compound & space group & theory & result \\
\hline
Al$_{2}$GaNiPt$_{2}$Ti$_{3}$ & Amm2 & r2SCAN & Ti 3d orbital occupancy per atom 2.8; E$_{F}$-referenced center of mass of the occupied Ti 3d partial DOS -2.29 eV; Ni 3d orbital occupancy per atom 8.9; E$_{F}$-referenced center of mass of the occupied Ni 3d partial DOS -2.54 eV; Pt 5d orbital occupancy per atom 8.9; E$_{F}$-referenced center of mass of the occupied Pt 5d partial DOS -4.42 eV \\
GeO$_{4}$Sr$_{2}$ & Fddd & r2SCAN & Ge 4s orbital occupancy per atom 0.5; occupied Ge 4s band centre relative to the VBM -5.80 eV; Ge 4p orbital occupancy per atom 1.0; occupied Ge 4p band centre relative to the VBM -3.02 eV; O 2p orbital occupancy per atom 5.2; occupied O 2p band centre relative to the VBM -1.39 eV \\
La$_{2}$O$_{10}$Ti$_{3}$Zn & I-4m2 & r2SCAN & La 5d orbital occupancy per atom 1.1; occupied La 5d band centre relative to the VBM -2.70 eV; La 4f orbital occupancy per atom 0.2; occupied La 4f band centre relative to the VBM -1.64 eV; Zn 3d orbital occupancy per atom 9.9; occupied Zn 3d band centre relative to the VBM -4.59 eV \\
YCu2In & P63/mmc & r2SCAN & Y 4d orbital occupancy per atom 2.3; E$_{F}$-referenced center of mass of the occupied Y 4d partial DOS -2.26 eV; Cu 3d orbital occupancy per atom 9.7; E$_{F}$-referenced center of mass of the occupied Cu 3d partial DOS -3.13 eV; In 5s orbital occupancy per atom 1.2; E$_{F}$-referenced center of mass of the occupied In 5s partial DOS -6.05 eV \\
La2CuAu & Pmn21 & r2SCAN & La 5d orbital occupancy per atom 2.3; E$_{F}$-referenced center of mass of the occupied La 5d partial DOS -1.89 eV; La 4f orbital occupancy per atom 0.1; E$_{F}$-referenced center of mass of the occupied La 4f partial DOS -1.93 eV; Cu 3d orbital occupancy per atom 9.7; E$_{F}$-referenced center of mass of the occupied Cu 3d partial DOS -3.11 eV \\
In$_{6}$Na$_{2}$Tl & R-3m & r2SCAN & Tl 6s orbital occupancy per atom 1.6; E$_{F}$-referenced center of mass of the occupied Tl 6s partial DOS -5.50 eV; Tl 6p orbital occupancy per atom 1.5; E$_{F}$-referenced center of mass of the occupied Tl 6p partial DOS -3.67 eV; In 5s orbital occupancy per atom 1.2; E$_{F}$-referenced center of mass of the occupied In 5s partial DOS -5.22 eV \\
O$_{5}$PoRa$_{2}$ & C2/c & r2SCAN & Po 6p orbital occupancy per atom 1.3; occupied Po 6p band centre relative to the VBM -4.01 eV; O 2p orbital occupancy per atom 5.1; occupied O 2p band centre relative to the VBM -1.43 eV \\
BaCl$_{8}$Na$_{2}$Np & P2/m & r2SCAN+U & Ba 5p orbital occupancy per atom 6.0; occupied Ba 5p band centre relative to the VBM -11.09 eV; Np 6d orbital occupancy per atom 2.1; Np 5f orbital occupancy per atom 3.8; occupied Np 5f band centre relative to the VBM -1.48 eV; Cl 3p orbital occupancy per atom 5.5 \\
C$_{6}$H$_{5}$BKN$_{3}$ & P-1 & r2SCAN+rVV10 & K 3p orbital occupancy per atom 6.0; occupied K 3p band centre relative to the VBM -11.39 eV; B 2p orbital occupancy per atom 2.2; occupied B 2p band centre relative to the VBM -5.31 eV; C 2p orbital occupancy per atom 2.8; occupied C 2p band centre relative to the VBM -3.71 eV \\
AlGa$_{2}$Zn & P4/mmm & r2SCAN & Al 3p orbital occupancy per atom 2.1; E$_{F}$-referenced center of mass of the occupied Al 3p partial DOS -4.91 eV \\
Pd$_{3}$Sr$_{4}$Zn & Pmm2 & r2SCAN & Pd 4d orbital occupancy per atom 9.7; E$_{F}$-referenced center of mass of the occupied Pd 4d partial DOS -2.65 eV; Zn 3d orbital occupancy per atom 10; E$_{F}$-referenced center of mass of the occupied Zn 3d partial DOS -7.45 eV \\
Al$_{9}$Cu$_{11}$ & P2/m & r2SCAN & Cu 3d orbital occupancy per atom 9.7; E$_{F}$-referenced center of mass of the occupied Cu 3d partial DOS -3.97 eV; Al 3p orbital occupancy per atom 2.5; E$_{F}$-referenced center of mass of the occupied Al 3p partial DOS -3.94 eV \\